Computed values

HSE06 gives corundum-type indium oxide a computed direct gap E_g^dir of 2.78 eV, a density of 7.27 g/cm^3 and a decomposition energy (negative if stable) of 26 meV/atom. Experiment gives it a density of 7.311 g/cm³ (hexagonal). Experiment gives In2O3 (cubic bixbyite, Ia-3) an optical gap of 3.75 eV.

r²SCAN predicts that Ru2BaO6 (space group No. 162) has a density of 5.38 g/cm^3, a decomposition energy (negative if stable) of -34 meV/atom and a cohesive energy per atom of 5.19 eV/atom.